Ta<sub>6</sub>NbMo<sub>5</sub> (Immm, No. 71) by HSEsol -> DOS near E<sub>F</sub> (about ±0.4 eV) 0.706 states/eV per atom
Mn<sub>3</sub>PtPdNi<sub>7</sub> (Pmmm, No. 47) by LDA+SOC -> DOS near E<sub>F</sub> (about ±0.4 eV) 1.214 states/eV per atom, maximum spin magnetic moment on a single atom 3.075 μ_B, largest magnitude of the atomic orbital moment μ<sub>L</sub> 0.031 μ_B
LiTaO<sub>2</sub> (P3m1, No. 156), P3m1 order with 25% unlike pairs by AM05 -> DOS near E<sub>F</sub> (about ±0.4 eV) 0.307 states/eV per atom
Gd3ZrO (P-4m2) by PBEsol+U -> DOS near E<sub>F</sub> (about ±0.4 eV) 0.942 states/eV per atom, maximum spin magnetic moment on a single atom 6.988 μ_B
Zr<sub>3</sub>Ta<sub>5</sub>N<sub>8</sub> (Amm2, No. 38), on the lattice of Ta5Nb3N8 by DFT-r2SCAN -> DOS near E<sub>F</sub> (about ±0.4 eV) 0.313 states/eV per atom, Hill-averaged shear modulus G<sub>H</sub> 214.0 GPa, E<sub>Hill</sub> 539.2 GPa, VRH Poisson's ratio 0.260, polycrystalline longitudinal sound velocity 7.233 km s⁻¹, polycrystalline shear wave velocity 4.119 km s⁻¹
V<sub>10</sub>Ru (C2/m, No. 12), +2% biaxial strain in the (001) plane by DFT-PBEsol -> DOS near E<sub>F</sub> (about ±0.4 eV) 1.259 states/eV per atom, strain energy E<sub>s</sub> 5.813 meV per atom, mean in-plane stress (negative in compression) 3.490 GPa
Ni2SbAsO8 (Imm2) by DFT-r2SCAN -> DOS near E<sub>F</sub> (about ±0.4 eV) 0.122 states/eV per atom, spin polarization ratio near the Fermi energy 88.04 %, maximum spin magnetic moment on a single atom 1.046 μ_B
ScGeTe<sub>4</sub> (Cmc2<sub>1</sub>, No. 36), at 6 GPa by rev-vdW-DF2 -> DOS near E<sub>F</sub> (about ±0.4 eV) 0.403 states/eV per atom
Li5MnPt6 (Immm), on the lattice of Mg5MnPt6 by r2SCAN+rVV10 -> DOS near E<sub>F</sub> (about ±0.4 eV) 0.463 states/eV per atom, spin polarization ratio near the Fermi energy 14.02 %, maximum spin magnetic moment on a single atom 4.100 μ_B
HfVPt<sub>2</sub>Se<sub>8</sub> (P2/m, No. 10), spins ferromagnetic by HSE06+D3(BJ) -> DOS near E<sub>F</sub> (about ±0.4 eV) 0.256 states/eV per atom, spin polarization ratio near the Fermi energy 25.79 %, maximum spin magnetic moment on a single atom 1.784 μ_B
Au<sub>3</sub>Ag<sub>6</sub>Sn<sub>2</sub>Bi (P3m1, No. 156) by SG4 -> DOS near E<sub>F</sub> (about ±0.4 eV) 0.312 states/eV per atom
Al<sub>2</sub>TaC<sub>2</sub> (C2/m, No. 12), Immm order by TASK -> DOS near E<sub>F</sub> (about ±0.4 eV) 0.310 states/eV per atom